compound & symmetry & case & method & remark & result \\
\hline
La3Ac2Ni6Si6 & I4/mmm & - & r2SCAN+rVV10 & - & density ρ 6.97 g/cm3; decomposition energy ΔE_d (compound minus competing phases) 41 meV/atom; cohesive energy (E_coh) 5.33 eV/atom; D(E_F) 0.76 per eV per atom \\
tetragonal yttrium oxysulfate & I-42m, tetragonal & - & r2SCAN & - & self-trapped hole (STH) binding energy 0.66 eV; depth of the in-gap state of the self-trapped hole 2.06 eV \\
Co2Ni3Al4 & I4/mmm & - & r2SCAN & the magnetic order is undecided & net magnetization 0.35 μ_B/atom \\
orthorhombic PdK2P2 & Cmcm, orthorhombic & - & r2SCAN+rVV10 & - & net magnetization 0.00 μ_B/atom \\
Ga19In17N36:Sr (thickness 600 nm, background doping 1e17 cm⁻³) & - & - & SRH generation in a device model with HSE06 levels and capture coefficients & - & decimal logarithm of the dark-current density J_d -14.3 A/cm² \\
hexagonal Ti2Zr3Si3 & P6_3/mcm, hexagonal & - & r2SCAN & - & density ρ 5.37 g/cm3; decomposition energy ΔE_d (compound minus competing phases) -4 meV/atom; cohesive energy (E_coh) 5.95 eV/atom; D(E_F) 0.40 per eV per atom \\
GaSb containing 10^19.8 Be atoms/cm³, grown at 695 °C and anion richness 0.9 (0 = anion-poor, 1 = anion-rich) & - & - & VASP (PBEsol with hybrid band edges) & in holes, at the solubility limit & log₁₀(doping limit/cm⁻³) 20.08 \\
Nb2Sn5 & F222 & - & r2SCAN+rVV10 & - & net magnetization 0.00 μ_B/atom \\
hexagonal lutetium oxysulfide & P6_3/mmc, hexagonal & - & r2SCAN & - & mean atomic volume 15.4 Å3/atom \\
tetragonal zinc aluminum telluride & I-4, tetragonal & - & r2SCAN & - & net magnetization 0.00 μ_B/atom \\
monoclinic CuBaC & C2/m, monoclinic & - & r2SCAN & - & formation enthalpy 0.01 eV/atom \\
cubic antiperovskite lithium oxychloride & - & - & optB86b-vdW & - & density ρ 2.08 g/cm3; decomposition energy ΔE_d (compound minus competing phases) 17 meV/atom \\
tetragonal Ru2La2Ge2N & P-4m2, tetragonal & spin polarization neglected & r2SCAN & - & formation enthalpy -0.74 eV/atom \\
GaAs containing 10^19.6 Be atoms/cm³, grown at 900 °C and anion richness 0.53 (0 = anion-poor, 1 = anion-rich) & - & - & our DFT code (r2SCAN) & - & common logarithm of the number of holes per cubic centimeter 19.60; acceptor binding energy 0.0202 eV; log₁₀ of the solubility C_sol in cm⁻³ 20.73; thermodynamic supersaturation -0.642 eV \\
BAs grown in a hydrogen ambient (10^−2 bar, 900 °C, anion share 0.2) with Be at a doping level of 10^19.2 cm⁻³ and given a post-growth anneal at 900 °C & - & - & VASP (PBEsol) & - & common logarithm of the number of holes per cubic centimeter 19.20; acceptor binding energy 0.0454 eV; log₁₀ of the solubility C_sol in cm⁻³ 19.87; thermodynamic supersaturation -0.308 eV \\
Ac2RuTl & P4/mmm & (102) surface & r2SCAN+rVV10 & - & surface energy 0.88 J m-2 \\
Tl4UO5 & I4/m & - & r2SCAN & - & net magnetization 0.00 μ_B/atom \\
EuIr2Sb2 & P4/nmm & - & r2SCAN & - & mean atomic volume 21.6 Å3/atom \\
filled skutterudite Pt4NdGe12(100) surface & - & another termination & r2SCAN & - & surface energy 1.08 J m-2 \\
tetragonal Ir4AcB4 & P4_2/n, tetragonal & - & r2SCAN & - & formation enthalpy -0.58 eV/atom \\
Cu3Al2Se4Br & I-4m2 & - & HSE06+D3 & - & formation enthalpy -0.67 eV/atom \\
rhombohedral TiPb3O6(10-11) surface & R3, rhombohedral & - & band alignment in G0W0 (on r2SCAN's bands) & - & ionisation potential of the most stable crystal face from one-shot GW 5.79 eV; G0W0 electron affinity 3.03 eV \\
tetragonal Au2Th2Ba(105) surface & I4/mmm, tetragonal & - & r2SCAN & - & surface energy 0.90 J m-2 \\
orthorhombic W2TiB4 & Pmma, orthorhombic & - & r2SCAN & - & net magnetization 0.00 μ_B/atom \\